Simulation summary

formula; space group; case; functional; result
Ni5Ir; Cmmm, #65; under biaxial strain of -2.25% in the (010) plane; DFT (r2SCAN); lowest zone-center optical phonon frequency (negative if imaginary) 143.4 cm^-1
Al2Rh3Fe; P4/mmm, #123; uniaxial [100] strain of +1.5%; DFT (PBEsol); lowest zone-center optical phonon frequency (negative if imaginary) 117.1 cm^-1
FeKO3; R3, #146; -; DFT (PBEsol); lowest zone-center optical phonon frequency (negative if imaginary) 139.3 cm^-1
AlIn2BAs4; Amm2, #38; -; hybrid DFT (HSE06); lowest zone-center optical phonon frequency (negative if imaginary) 48.96 cm^-1
Bi2SrS6; P-31m, #162; -; DFT (r2SCAN); lowest zone-center optical phonon frequency (negative if imaginary) 30.74 cm^-1
HfZrPt2Ga4; Amm2; at 4 GPa; MACE-MPA-0 (machine-learned potential); lowest zone-center optical phonon frequency (negative if imaginary) 74.22 cm^-1
SnPt2Rh; P4/mmm, #123; uniaxial [110] strain of -2.4%; PET-OMat-S (machine-learned potential); lowest zone-center optical phonon frequency (negative if imaginary) 85.19 cm^-1
Ga3AlNAs3; Pm; -0.5% biaxial strain in the (001) plane; MACE-MPA-0+D3(BJ) (machine-learned potential); lowest zone-center optical phonon frequency (negative if imaginary) 64.23 cm^-1
NaGeP; P63mc; -; DFT (PBEsol); "lowest zone-center optical phonon frequency (negative if imaginary) 48.54 cm^-1; orientationally averaged electronic relative permittivity ε_r,∞ 10.75; static refractive index n(0) averaged over directions 3.279"
monoclinic Ag2CO3; -; -; DFT (PBEsol); lowest zone-center optical phonon frequency (negative if imaginary) 17.25 cm^-1
NbZnF6; P312, #149; at 5 GPa; SevenNet-l3i5 (machine-learned potential); lowest zone-center optical phonon frequency (negative if imaginary) 83.01 cm^-1
Zn5Co; R32, #155; -; optB88-vdW; lowest zone-center optical phonon frequency (negative if imaginary) 75.84 cm^-1
CuBC4N4; P-43m; -1.5% uniaxial strain along [001]; DFT (r2SCAN); "lowest zone-center optical phonon frequency (negative if imaginary) 80.91 cm^-1; orientationally averaged electronic relative permittivity ε_r,∞ 3.124; static refractive index n(0) averaged over directions 1.767; birefringence n_∥ − n_⊥ relative to the optic axis -0.016"
GaMgCaSr; F-43m, #216; -; hybrid DFT (HSE06); lowest zone-center optical phonon frequency (negative if imaginary) 78.26 cm^-1
Ir2RhAl3; Cmmm; -; DFT (r2SCAN); lowest zone-center optical phonon frequency (negative if imaginary) 112.1 cm^-1
VSi2; Fddd, #70; -1.5% (100) biaxial strain, out-of-plane dimension fixed; DFT (r2SCAN); lowest zone-center optical phonon frequency (negative if imaginary) 210.8 cm^-1
Ga2Cu2SeTe3; C2, #5; under biaxial strain of -2.4% in the (001) plane; hybrid DFT (HSE06); lowest zone-center optical phonon frequency (negative if imaginary) 56.77 cm^-1
ZnPdTi2; I4/mmm, #139; -; hybrid DFT (HSE06); lowest zone-center optical phonon frequency (negative if imaginary) 134.5 cm^-1
Ba2LaAsO6; C2/m; -; DFT (r2SCAN); "lowest zone-center optical phonon frequency (negative if imaginary) 67.54 cm^-1; orientationally averaged electronic relative permittivity ε_r,∞ 4.194; static refractive index n(0) averaged over directions 2.048"
Pt2PdPbO6; Cmmm, #65; -; hybrid DFT (HSE06); lowest zone-center optical phonon frequency (negative if imaginary) 74.41 cm^-1
RbBaSrO6I; R3; on the lattice of CsBaSrO6I; DFT (r2SCAN); "lowest zone-center optical phonon frequency (negative if imaginary) 71.48 cm^-1; orientationally averaged electronic relative permittivity ε_r,∞ 2.957; static refractive index n(0) averaged over directions 1.720; birefringence n_∥ − n_⊥ relative to the optic axis -0.064"
TiNbGe; I4/mmm, #139; -; DFT (PBEsol); lowest zone-center optical phonon frequency (negative if imaginary) 108.2 cm^-1
LaZnIn2; P4/mmm; -; PET-OMat-S (machine-learned potential); lowest zone-center optical phonon frequency (negative if imaginary) 41.39 cm^-1
Zn4PdSr; P-6m2, #187; -; PET-OMat-S (machine-learned potential); lowest zone-center optical phonon frequency (negative if imaginary) 82.92 cm^-1